[RPBE//rev-vdW-DF2] elementary step N2O* → NO* + N* on O-covered Mo(110) with 10.7 preadsorbed O atoms per nm², periodic surface cell of 1.12 square nanometres (remark: not checked against measurements; the layer rearranges into a higher form than its reference, and a lower one may exist; an adsorbed state may be short-lived; it may split as it lands; the layer has a lower arrangement that the search missed): reaction energy (each species adsorbed separately) = -2.09 eV
[ωB97M-V//r2SCAN+rVV10] HfO2(-111) (monoclinic, fluorinated surface, 18.3 F/nm²), ligand transfer F* + SiFCl3 → Cl* + SiF2Cl2, which hands Cl to a top Hf atom (originally bonded to 5 F and 3 O), in-plane supercell area: 1.31 nm2 (remark: not checked against measurements; other bonds change too; the product has a lower form; the starting site has a lower form; the surface is metastable, as it has a lower form): reaction energy (from the separated reactants to the separated products) = 0.69 eV, desorption energy of the gaseous product = 0.91 eV
[RPBE//rev-vdW-DF2] NiCl2* + H* → NiCl* + HCl* on Ni/Si-terminated NiSi(111) with 2.6 H/nm² precoverage, periodic surface cell of 1.16 square nanometres (remark: this method puts whole depositions too far uphill; the layer rearranges into a higher form than its reference, and a lower one may exist; it may split as it lands): reaction energy (each species adsorbed separately) = 0.66 eV
[rev-vdW-DF2//r2SCAN+rVV10] α-cristobalite SiO2(101) at a hydroxyl coverage of 4.9 nm⁻² (one OH per silanol Si), reaction O-InEt2* + H2O → O-InEt(OH)* + C2H6 (co-reactant's ligand exchange; following O-H* + InEt3 → O-InEt2* + C2H6; the grafted In is bonded to one O and one OH of the surface), computational cell spanning 1.63 nm^2 (remark: not checked against measurements): reaction energy (from the separated reactants to the separated products) = -0.38 eV, reaction energy (from the separated reactants to the separated products, at the best site found) = -0.86 eV, reaction energy (from the separated reactants to the adsorbed products, before desorption) = -0.63 eV, desorption energy of the gaseous product = 0.26 eV
[rev-vdW-DF2//r2SCAN+rVV10] Ti(0001) with 3.4 F per nm² on its terrace, etch step *TiF + *F → TiF2(g) (the Ti is an adatom, and takes F from the terrace), 1.19 nm² cell (remark: not checked against measurements; its electronic state is in doubt; r2SCAN+rVV10's magnetism here may be an artefact; the open-shell product is less sure): reaction energy (to the separated products) = 4.40 eV, desorption energy of the gaseous product = 4.21 eV, desorption energy of the gaseous product (from its lowest adsorbed form found) = 4.34 eV
[HSE06-D3(BJ)//r2SCAN+rVV10] hydroxylated anatase TiO2(001), with 4.7 terminal OH per nm², reaction O-H* + SiCl4 → O-SiCl3* + HCl (first ligand exchange), 1.28 nm² cell (remark: not checked against measurements): reaction energy (from the separated reactants to the separated products, at the best site found) = -0.67 eV
[HSE06-D3(BJ)//r2SCAN+rVV10] hexagonal La2O3(0001) hydroxylated to 10.0 OH/nm², reaction O-H* + InMe3 → O-InMe2* + CH4 (first ligand exchange), 1.20 nm² simulation cell (remark: not checked against measurements; other bonds change too): reaction energy (from the separated reactants to the separated products) = -1.97 eV, reaction energy (from the separated reactants to the adsorbed products, before desorption) = -2.22 eV, desorption energy of the gaseous product = 0.25 eV
[r2SCAN+rVV10//rev-vdW-DF2] AlI3* → AlI2* + I* on Al/Cu-terminated η2-CuAl(001) (axes b < c < a) (remark: this method puts whole depositions too far uphill): reaction energy (each species adsorbed separately) = -0.01 eV
[HSE06-D3(BJ)//r2SCAN+rVV10] slab of Ge(111) whose top-layer atoms are each capped with one H, etch step (*Ge)3GeH + F(g) → (*Ge)3Ge• + HF(g) (F• taking H), lateral cell size: 1.25 nm² (remark: not checked against measurements; a state is metallic, and so sensitive to the k-mesh; its electronic state is in doubt): reaction energy (from the separated reactants to the adsorbed products, before desorption) = -2.76 eV, desorption energy of the gaseous product = -0.02 eV
[RPBE//rev-vdW-DF2] the reaction SiH2Cl2* → SiHCl2* + H* on Si-terminated Mo3Si(110) precovered with 14.8 F per nm², 1.35 nm² cell (remark: not checked against measurements; the surface itself rearranges; the layer rearranges into a lower form than its reference; it may split as it lands; the layer rearranges into a higher form than its reference, and a lower one may exist; the layer has a lower arrangement that the search missed; may include a further rebuilding of the surface): reaction energy (each species adsorbed separately) = 1.08 eV
[rev-vdW-DF2//r2SCAN+rVV10] bare Al(111), reaction Et* → CH2=CH2* + H* (ligand's decomposition on a metal; following C2H6 → Et* + H), 1.10 nm² cell (remark: not checked against measurements): reaction energy = 1.18 eV, reaction energy (to the product, at the best site found) = 0.94 eV
[optB88-vdW//rev-vdW-DF2] Al(hfac)* to Al* + hfac* on rhodium(100), hfac: hexafluoroacetylacetonate (remark: this method puts whole depositions too far uphill): reaction energy (each species adsorbed separately) = 0.40 eV
[r2SCAN on r2SCAN+rVV10 geometries] Si32P4O74 supercell representing PSG with Si/P = 8, reaction Si-O + H2S → Si-SH + H-O of one molecule with one Si-O bond, for one representative 1.62 Å Si–O bond, attacked Si coordinated by 4 O, leaving O by 2 Si, Si–O–Si angle 148° (remark: the same calculation in r2SCAN+rVV10 missed its lab check on reaction energies; the glass is a bond-switching model): reaction energy (from the free gas and the empty glass, negative if favourable) = 1.72 eV
[r2SCAN+rVV10//rev-vdW-DF2] CH3CCHC(CH3)O* dissociating to CH3CCHCCH3* + O* on Al/Cu-terminated θ-CuAl2(101) (remark: not checked against measurements; the surface itself rearranges): reaction energy (each species adsorbed separately) = -0.87 eV
[RPBE//rev-vdW-DF2] elementary step Si3H8* → SiH3SiHSiH3* + H* on RuSi(110) (CsCl structure, Ru/Si termination) precovered with 14.4 Si nm⁻², periodic surface cell of 0.97 square nanometres (remark: not checked against measurements; the surface itself rearranges): reaction energy (each species adsorbed separately) = -0.53 eV
[optB88-vdW//rev-vdW-DF2] HCOOH* → COOH* + H* on acac-precovered Ir(111) (1.9 acac/nm²), 1.61 nm² cell, acac: acetylacetonate (remark: not checked against measurements): reaction energy (each species adsorbed separately) = -0.79 eV
[RPBE//rev-vdW-DF2] reaction Hf(N(CH3)2)3(NH3)(Cp)* → Hf(N(CH3)2)3(Cp)* + NH3* on Hf/N-terminated HfN(100) (remark: this method puts whole depositions too far uphill): reaction energy (each species adsorbed separately) = -0.38 eV
[r2SCAN on r2SCAN+rVV10 geometries] amorphous-phase Si4O5N2, reaction Si-O + H2 → Si-H + H-O of one molecule with one Si-O bond, one typical bond, r = 1.65 Å, θ(Si–O–Si) = 139°, nearest neighbors of attacked Si: 2 O and 2 N, of leaving O: 2 Si (remark: the same calculation in r2SCAN+rVV10 missed its lab check on reaction energies; a learned potential made the glass): reaction energy (from the free gas and the empty glass, negative if favourable) = 2.11 eV
[r2SCAN+rVV10] Si0.5Ge0.5(100)-(2×1), with one F on each dimer atom, etch step (*Ge)(*Si)(*SiF)GeF + H(g) → (*Ge)(*Si)GeHF + *SiF• (H• breaking the Ge-Si dimer bond, from the Ge side), at a site with one Ge that starts bonded to F at 1.75, Si at 2.40, Si at 2.47 and Ge at 2.44 Å, whose 2.47 Å bond breaks, 1.22 nm² cell (remark: not checked against measurements; one random arrangement of the alloy): reaction energy (from the separated reactants to the product, at the best site found) = -1.48 eV
[optB88-vdW//rev-vdW-DF2] dissociation of adsorbed SiH3CH3 into adsorbed CH3 and SiH3 on Si-terminated NiSi2(111) with 9.5 preadsorbed Cl atoms per nm², periodic surface cell of 1.15 square nanometres (remark: not checked against measurements; the surface itself rearranges; the layer rearranges into a higher form than its reference, and a lower one may exist): reaction energy (each species adsorbed separately) = 1.10 eV
[rev-vdW-DF2] SiH2SiH2SiH2* → SiH2SiH2* + SiH2* on Si-terminated Mo5Si3(110) (remark: not checked against measurements): reaction energy (each species adsorbed separately) = 0.22 eV
[rev-vdW-DF2] Ru(CH3)F4* + H* → RuF4* + CH4* on RuAl(110) (Al/Ru termination) (remark: this method puts whole depositions too far uphill): reaction energy (each species adsorbed separately) = -0.26 eV
[optB88-vdW//rev-vdW-DF2] the reaction SiI3OCH(CH3)2* → CH3CH(CH3)O* + SiI3* on Si/Ti-terminated Ti5Si3(0001) (remark: not checked against measurements; the program warned about an electronic state; an adsorbate has partly split): reaction energy (each species adsorbed separately) = -1.97 eV
[rev-vdW-DF2//r2SCAN+rVV10] slab of Si(110) whose top-layer atoms are each capped with one H, etch step (*Si)SiF3 → *SiF + SiF2(g) (SiF2 leaving; once the site has reacted with 2 HF), lateral cell size: 1.25 nm² (remark: r2SCAN+rVV10 missed its lab check on desorption; may include the relief of strain in an etched pit): reaction energy (to the separated products) = 0.68 eV, desorption energy of the gaseous product = 0.28 eV